Simulation summary

When a crystalline Ti₃ZrC₄/amorphous ZrO₂ gate stack, with 2 O/nm² at the interface is calculated with r2SCAN meta-GGA (remark: a learned potential made the glass), the metal work function after separation from the dielectric is 4.529 eV and the work of separation with slabs frozen at the interface geometry is 3.802 J m⁻².
When P4/nmm LaCuOS(102) with a P-4m2 AlGaAs₂(100) [zincblende (110)] overlayer is calculated with r2SCAN+rVV10, the ideal work of separation is 1.17 J m⁻², the shortest distance across the interface is 1.80 Å and the interface dipole is 1.34 eV.
When PdPb₂ deposited on InP(100) is calculated with r2SCAN with HSE06 band edges (remark: this method failed its lab check), the Schottky barrier height for electrons is 0.47 eV and the Schottky barrier height for holes is 0.87 eV.
When Cmcm BaPd(010) on R-3m TlSbTe2(10-14) is calculated with r2SCAN+rVV10 (remark: this method failed a lab check: work of separation), the ideal work of separation is 0.92 J m⁻².
We ran r2SCAN+rVV10 with HSE06 band edges on a P4/ncc Sr₃SiO₅(101)/P-3m1 MgAl₂C₂(10-11) junction and found that its valence band discontinuity ΔEv (positive if higher in the film) is -2.91 eV and its conduction band discontinuity ΔEc (positive if higher in the film) is 0.18 eV.
When a P4/nmm NdSF(001)/P-43m Cu₃VSe₄(100) junction is calculated with r2SCAN+rVV10 with HSE06 band edges (remark: 4f levels left out), the valence band discontinuity ΔEv (positive if higher in the film) is -1.19 eV and the conduction band discontinuity ΔEc (positive if higher in the film) is -0.84 eV.
We ran HSE06 hybrid DFT on Bi in place of Si at the interface of NiSi2(001) on Si(001) (1.69×10¹⁴ per cm²) (remark: the Fermi level reaches a band edge; an idealized interface; the same calculation in r2SCAN failed its lab check) and found that its change in electron barrier height upon doping is -0.35 eV.
When Mo(110) on SrO(001) (rock salt structure) is calculated with r2SCAN+rVV10, the equilibrium interface separation deq is 2.44 Å.
When Tb deposited on ZnS(110) is calculated with r2SCAN meta-GGA, the interfacial energy per unit area (γ_int) is -5.02 J m⁻².
When P4₂/mnm SnO₂(110) with a P6₃/mmc Nb₂GaC(10-10) overlayer is calculated with r2SCAN+rVV10 (remark: this method failed a lab check: work of separation), the ideal work of separation is 1.99 J m⁻².
When the Ru(11-20)/ML PtSe₂ junction is calculated with r2SCAN+rVV10 (remark: the sheet didn't stay whole), the unrelaxed interfacial cleavage energy is 4.382 J m⁻², the interfacial separation d_int is 1.541 Å, the work function Φ of the contact is 4.453 eV and the E_vac(with sheet) − E_vac(without sheet) is 0.697 eV.
When Sc₂Pt deposited on H-terminated diamond(100) is calculated with r2SCAN meta-GGA, the interfacial energy per unit area (γ_int) is 1.81 J m⁻².
When the interface between Al(001) and SrVO₃(110) is calculated with r2SCAN+rVV10 (remark: this method failed its lab check), the ideal work of separation is 1.44 J m⁻², the Wad (capped at 2γ_metal) is 1.44 J m⁻² and the equilibrium contact angle is 78 deg.
When TiAl₂ deposited on Ge(110) is calculated with r2SCAN with HSE06 band edges (remark: this method failed its lab check), the Schottky barrier height for electrons is 0.39 eV and the Schottky barrier height for holes is 0.26 eV.
We ran r2SCAN+rVV10 on the interface between Au(111) and polar orthorhombic hafnia-structured HfO₂(100) and found that its equilibrium interface separation deq is 2.32 Å.
We ran r2SCAN+rVV10 on a ZrSe₂/PtTe₂ van der Waals heterostructure (remark: unreliable, as it has next to no gap) and found that its adhesion energy is 15.02 meV Å⁻², its interface spacing is 3.503 Å and its interface dipole is 0.298 eV.
We ran r2SCAN+rVV10 on Pnma Sr₂Sn(100) with a R-3m HgIn(01-12) overlayer and found that its shortest distance across the interface is 2.97 Å and its interface dipole is 2.02 eV.
When Sm deposited on β-Ga₂O₃(-201) is calculated with r2SCAN meta-GGA, the interfacial energy per unit area (γ_int) is -5.99 J m⁻².
We ran r2SCAN+rVV10 on the interface between Bi(0001) and rutile-structured GeO₂(100) and found that its equilibrium interface separation deq is 2.80 Å.
When the interface of Ge with SiGe (Ge content 71.875%), strained to Ge (001) is calculated with HSE06+SOC, the conduction band discontinuity ΔEc (positive if higher in the second layer) is -0.114 eV, the valence band discontinuity ΔEv (positive if higher in the first layer) is 0.172 eV, the computed band gap Eg of the first layer is 0.716 eV and the computed band gap Eg of the second layer is 0.774 eV.
When the amorphous AlLaO₃/Ge insulator-semiconductor interface is calculated with r2SCAN meta-GGA (remark: a learned potential made the glass; this method failed its lab check), the insulator mass density ρ is 4.780 g cm⁻³ and the insulator's high-frequency relative permittivity ε∞ is 3.421.
We ran r2SCAN+rVV10 on R3m BaTiO₃(11-20) with a R-3m Bi(0001) overlayer (remark: this method failed a lab check: work of separation) and found that its ideal work of separation is 0.35 J m⁻².
When P4/mmm TlAlF₄(001) with a P-6m2 TaN(11-20) overlayer is calculated with r2SCAN+rVV10, the shortest distance across the interface is 2.50 Å and the interface dipole is 1.67 eV.
We ran r2SCAN+rVV10 on a WSTe/MoTeSe van der Waals heterostructure and found that its adhesion energy is 18.10 meV Å⁻², its interface spacing is 3.704 Å and its interface dipole is -0.151 eV.
When the interface between Tl(0001) and tetragonal zirconia-structured HfO₂(101) is calculated with r2SCAN+rVV10 (remark: this method failed a lab check: a work of adhesion's change between two substrates), the ideal work of separation is 0.48 J m⁻², the Wad (capped at 2γ_metal) is 0.48 J m⁻² and the equilibrium contact angle is 89 deg.
When the amorphous Sm₀.₈Zr₀.₂O₁.₁₆N₀.₂₉/4H-SiC insulator-semiconductor interface is calculated with r2SCAN meta-GGA (remark: a learned potential made the glass), the insulator mass density ρ is 6.596 g cm⁻³ and the insulator's high-frequency relative permittivity ε∞ is 4.564.
We ran r2SCAN+rVV10 with HSE06 band edges on a C2/c BiVO₄(010)/P4₁2₁2 SiO₂(001) junction and found that its valence band discontinuity ΔEv (positive if higher in the film) is 1.28 eV and its conduction band discontinuity ΔEc (positive if higher in the film) is -3.14 eV.
When monolayer ZrSe2 on Mg(0001) is calculated with r2SCAN+rVV10, the unrelaxed interfacial cleavage energy is 0.733 J m⁻², the interfacial separation d_int is 2.484 Å, the work function Φ of the contact is 3.874 eV and the E_vac(with sheet) − E_vac(without sheet) is 1.165 eV.
We ran r2SCAN+rVV10 on Bi(0001) on TiSi2(001) (C49 structure) and found that its ideal work of separation is 0.77 J m⁻², its Wad (capped at 2γ_metal) is 0.62 J m⁻², its equilibrium contact angle is 0 deg and its equilibrium interface separation deq is 2.36 Å.
We ran r2SCAN+rVV10 with HSE06 band edges on Fm-3m LaS(100) on I-42d CdSnP₂(100) (remark: this method failed a lab check: a barrier's change between two metals on one substrate) and found that its Schottky barrier height for electrons is 0.76 eV and its Schottky barrier height for holes is 0.44 eV.
When Cmcm CrB(010) with an I4/mmm In(101) overlayer is calculated with r2SCAN+rVV10, the ideal work of separation is 3.13 J m⁻², the shortest distance across the interface is 2.55 Å and the junction contact potential is -0.25 eV.
When substitutional Pd on the Mo site at the MoSi₂(110)/Si(001) interface (incorporated dose: 1.12x10^14 at/cm2) is calculated with HSE06 hybrid DFT (remark: another sort of site lies lower; a nearly equal site gives another shift; an idealized interface; the same calculation in r2SCAN failed its lab check), the E_seg (relative to bulk MoSi₂) is -1.52 eV and the change in electron barrier height upon doping is 0.05 eV.